Computed values

the gas-phase reaction of CuCl with CH3CH2I giving the oxidative-addition product Cu(C2H5)ClI was studied in PBE0-D3(BJ)//ωB97X-D3(BJ) (remark: the same calculation in ωB97M-V missed its lab check on transition metals' reaction enthalpies; a species has a lower, rearranged form; a species is a high-lying triplet, not what would really form), where its enthalpy of reaction at 298 K equals 32.9 kJ mol⁻¹.

Within transition-state theory on HSE06-D3(BJ)//r²SCAN+rVV10 (no better than guessing on published processes), the initial uptake of SiCl4 with no inhibitor on Si(110), with one H on each top Si atom versus amorphous SiO2 with 4.1 OH per nm² (precursor at 10 Pa) (remark: r2SCAN+rVV10 missed its lab check on sticking probabilities; first steps on ideal surfaces, not a film's selectivity; one patch of a glass that a learned potential made; the limits are for a further step that takes 1 s or no time; the reference surface relaxed to a lower form; the slab has a lower form; this approach missed its lab check on selectivity) is found to have a lower limit of log10 of the uptake rate on H-terminated Si(110) over that on SiO2 (400 °C) of -13.0, a lower limit of log10 of the uptake rate on H-terminated Si(110) over that on SiO2 (500 °C) of -11.2, a lower limit of log10 of the uptake rate on H-terminated Si(110) over that on SiO2 (600 °C) of -9.8, a upper limit of log10 of the uptake rate on H-terminated Si(110) over that on SiO2 (400 °C) of -6.7, a upper limit of log10 of the uptake rate on H-terminated Si(110) over that on SiO2 (500 °C) of -5.8 and a upper limit of log10 of the uptake rate on H-terminated Si(110) over that on SiO2 (600 °C) of -5.0.

Within scalar-relativistic r²SCAN, an isolated system of one neutral cadmium atom and one neutral xenon atom (lowest state identified, spin-unrestricted SCF) is found to have an expectation value of the S² operator with the atoms 0.8 Å apart of 2.08, an expectation value of the S² operator with the atoms 0.9 Å apart of 0.00, an expectation value of the S² operator with the atoms 1 Å apart of 0.00, an expectation value of the S² operator with the atoms 1.1 Å apart of 0.00, an expectation value of the S² operator with the atoms 1.2 Å apart of 0.00 and an expectation value of the S² operator with the atoms 1.3 Å apart of 0.00.

Within LAK + Landauer transport, the Σ51 (551)[1-10] symmetric tilt grain boundary in rock-salt TaC (remark: the same calculation in r2SCAN missed its lab check on pure metals' clean boundaries) is found to have an AR of 0.860 fΩ m², a mean electron reflectance of 48.6 % and a specific Landauer conductance (per unit area) of 0.5648 ×10¹⁵ S/m².

Within hybrid DFT (HSE06), wurtzite Al0.75Sc0.25N with compensating vacancies on 4.17% of the cation sites and compensating vacancies on 4.17% of the N sites (stress-free, one quasi-random Al34Sc12N46 cell) is found to have a piezoelectrically stiffened longitudinal sound velocity along the c axis of 8.51 km s⁻¹.

Within optB88-vdW//rev-vdW-DF2, the reaction Ru(tmm)(CO)3* → Ru(CO)3* + tmm* on Ru(0001) precovered with 5.0 O per nm² (1.59 nm² cell, tmm: trimethylenemethane) (remark: the same calculation in rev-vdW-DF2 missed its lab check on clean surfaces' barriers; DFT didn't follow the whole path; the clean surface's value is doubtful; it binds differently on the clean surface) is found to have a TS energy shift, covered minus clean surface, gas-referenced of 1.00 eV.

The jump of one solute Nb atom into a neighboring Rh vacancy in Rh (space group Fm-3m) (2.69 Å jump with fractional vector 0, 0.5, 0.5) was studied in r²SCAN + a wind-force scattering model (remark: this method missed its lab check; its sign is often wrong in transition metals), where its electromigration wind-force coefficient K, Z*_wind × ρ, with j parallel to the jump vector (negative = force in the direction of electron flow) equals 100 μΩ-cm.

An O atom (bonded to 2 Ga and 1 Zn; 3.84 Å from the defect) at interstitial H (charge +1; as a hydroxyl; nearest metals Ga at 2.5 Å, Zn at 2.5 Å, In at 3.0 Å, Ga at 3.4 Å and In at 3.4 Å) in amorphous In-Ga-Zn-O (In:Ga:Zn = 1:4:1) was studied in DFT (r2SCAN) (remark: not checked against measurements; a learned potential made the glass; without the cell's charged background, about 0.2 eV higher per unit of positive charge; with the core hole its sign may differ), where its ΔEB(O 1s, initial state) with respect to the pristine-film O average equals 0.01 eV and its initial-state ΔBE(O 1s) vs. the same atom without the defect equals -0.01 eV.

Within transition-state theory with Eckart tunneling on r²SCAN-D4//ωB97X-D3(BJ), the gas-phase abstraction Rh(acac)(cod) + H → Rh(CH3C(O)CHC(CH2)O)(cod) + H2 (acac: acetylacetonate, cod: 1,5-cyclooctadiene) (remark: not checked against measurements) is found to have a log10 of the high-pressure-limit rate constant (cm³ molecule⁻¹ s⁻¹) at 100 °C of -10.9, a log10 of the high-pressure-limit rate constant (cm³ molecule⁻¹ s⁻¹) at 200 °C of -10.8, a log10 of the high-pressure-limit rate constant (cm³ molecule⁻¹ s⁻¹) at 300 °C of -10.7 and a log10 of the high-pressure-limit rate constant (cm³ molecule⁻¹ s⁻¹) at 400 °C of -10.7.

an isolated system of one neutral arsenic atom and one neutral thallium atom (classical trajectories on the repulsive branch of the lowest potential curve found, at the stated c.m. energy) was studied in scalar-relativistic PBE0 (remark: not checked against measurements), where its cross section for momentum transfer at an energy of 100 eV equals 4.92 Å², its cross section for momentum transfer at an energy of 300 eV equals 3.22 Å², its cross section for momentum transfer at an energy of 1000 eV equals 1.85 Å² and its cross section for momentum transfer at an energy of 3000 eV equals 1.02 Å².

Within PBE0-D3(BJ)/SMD//B3LYP-D4, the aqueous cleavage of the Ga-O bond of [Ga(OH)3-OSi(OH)3]⁻ (a cluster model of a silicate of Ga) by HF with H3O⁺ (route starting with metal binding of the new group, in 1 M pre-associated etchant with 3 extra explicit solvent waters) (remark: this method missed its lab check; the metal has fewer neighbors than in many solids, so may react far more easily than its film; the metal may hold too few waters; ωB97M-V's barriers on metals are below measured ones; forms with a further bridge, which can be much lower, were left out) is found to have an effective activation Gibbs energy at 25 °C (maximum rise above the lowest preceding minimum, reactants included) of 30.3 kJ mol⁻¹ and a log10 of the Eyring rate constant per bond (s⁻¹) at 25 °C and 1 M preassociated etchant of 7.5.

the surface reaction Si3H8(ads) + Cl(ads) → SiH3SiH2SiH2(ads) + HCl(ads) on the Si-terminated (011) surface of MnP-type RhSi (lattice parameters b < a < c) was studied in RPBE//rev-vdW-DF2 (remark: only an estimate, as no saddle converged), where its activation energy relative to the separately adsorbed reactants equals 1.25 eV.

the Σ3 [1-10] (11-1)/(-1-15) ATGB in rocksalt TiN was studied in DFT (PBEsol) (remark: not checked against measurements; a lower structure may exist), where its EGB equals 2.675 J/m².

the reaction CH2CCHCCH2* → CH2CCH* + CH2C* on Al/Sc-terminated Al3Sc(111) was studied in RPBE//rev-vdW-DF2, where its activation energy from the adsorbed reactant equals 1.18 eV.

Within r²SCAN+rVV10//rev-vdW-DF2, HBr adsorbate on Mo3Si(110), Si-terminated (remark: the same calculation in rev-vdW-DF2 missed its lab check on binding energies; some starts fell apart, so it may be short-lived) is found to have an adsorption Gibbs free energy ΔG_ads(T, p) at T = 200 °C and p = 10 Pa, harmonic approximation of 0.65 eV, an adsorption Gibbs free energy ΔG_ads(T, p) at T = 300 °C and p = 10 Pa, harmonic approximation of 0.86 eV and an adsorption Gibbs free energy ΔG_ads(T, p) at T = 400 °C and p = 10 Pa, harmonic approximation of 1.07 eV.

bilayer ZrSe2 at 0° twist with the stacking sequence AbC AbC (atomic planes listed from the bottom, A/B/C for anions and a/b/c for cations) was studied in optB86b-vdW (remark: not checked against measurements; sensitive to the choice of valence shells), where its distance from the top atomic plane of the lower layer to the bottom atomic plane of the upper layer equals 2.969 Å.

the vapor-phase ligand metathesis of RhCl(PF3)2 with Al(CH3)3 giving Rh(CH3)(PF3)2 and Al(CH3)2Cl was studied in ωB97X-D3(BJ), where its 298 K reaction entropy at 1 bar equals 9.5 J/(mol K) and its zero-point energy correction to the reaction enthalpy equals 1.2 kJ mol⁻¹.

Within hybrid DFT (HSE06), a vacancy of O next to a vacancy of Zn in wurtzite ZnO (space group P63mc) (charge +2, spin 1, about Cs symmetry, nucleus: Zn with 4 O at 1.94 to 2.01 Å, 2.01 Å from the atom with the most spin, mean of 2 alike, the lower in isotropic coupling's size of 2 such) (remark: the isotropic part lacks core polarization) is found to have a principal component of A(⁶⁷Zn) with the smallest absolute value of -8.14 MHz, a ⁶⁷Zn principal hyperfine coupling constant (intermediate in magnitude) of -8.84 MHz and a ⁶⁷Zn A-tensor principal value (largest by magnitude) of -11.3 MHz.

the gas-phase dissociation Sn(NHMe)(NEtMe) → Sn(NHMe) + NEtMe was studied in B2GP-PLYP-D3(BJ)//ωB97X-D3(BJ) (remark: not checked against measurements), where its BDE(0 K) equals 2.68 eV.

gaseous RuCl4⁺ (doublet, cation of: ruthenium tetrachloride) was studied in B2GP-PLYP-D3(BJ)//ωB97X-D3(BJ), where its electronic energy of the quartet relative to the doublet equals 0.36 eV.

An O atom (bonded to 1 In, 2 Ga and 1 Zn; 2.99 Å from the defect) at an O vacancy holding one H (charge +1; as H on metal; the missing O was bonded to 1 Ga and 2 Zn; nearest metals Ga at 1.8 Å, Zn at 1.9 Å, Zn at 2.3 Å, Zn at 2.6 Å and Ga at 3.3 Å) in amorphous In-Ga-Zn-O (In:Ga:Zn = 1:3:6) was studied in LAK on r²SCAN geometries (remark: such values missed their lab check; a learned potential made the glass), where its ¹⁷O quadrupolar coupling constant C_Q equals 3.64 MHz.

the gas-phase reaction AlF2Cl → AlFCl + F was studied in a collision-limit estimate on ωB97M-V//PBE0-D3(BJ) (remark: not checked against measurements), where its upper-bound log10 k(p→∞) at 200 °C, with k in s⁻¹ equals -53.5, its upper-bound log10 k(p→∞) at 300 °C, with k in s⁻¹ equals -41.2 and its upper-bound log10 k(p→∞) at 400 °C, with k in s⁻¹ equals -32.5.

Within harmonic transition-state theory on optB88-vdW//rev-vdW-DF2, splitting of W(CH3)2(CH)* into co-products W(CH3)2* and CH* on the (110) face of tungsten (remark: the same calculation in rev-vdW-DF2 missed its lab check on barriers; the saddle has no imaginary mode on a rigid slab; the barrier may be too low, as DFT didn't follow the whole path) is found to have a lg(k_fwd/s⁻¹) at 200 °C of 7.9, a lg(k_fwd/s⁻¹) at 300 °C of 8.7, a lg(k_fwd/s⁻¹) at 400 °C of 9.2 and a common logarithm of the rate constant of the back reaction in s⁻¹ per site, at 300 °C and unit coverages of 5.8.

Within transition-state theory on optB88-vdW//r²SCAN+rVV10, the reaction O-H* + Hf(NMe2)4 → O-Hf(NMe2)3* + HNMe2 (Hf(NMe2)4 = tetrakis(dimethylamido)hafnium) at a full inhibitor layer of ethanol (bound by EtOH + OH* → C2H5O* + H2O; 5.4 per nm²), less one molecule per cell, on OH-terminated amorphous Al2O3 (7.2 OH nm⁻²) (in-plane cell area 1.11 nm², pressure of the gas 10 Pa) (remark: not checked against measurements; from a constrained structure, not a true saddle; one patch of a glass that a learned potential made; the slab has a lower form; with estimated vibrations) is found to have a log10[k(250 °C)/s⁻¹] for the adsorbed precursor state reacting of -3.9.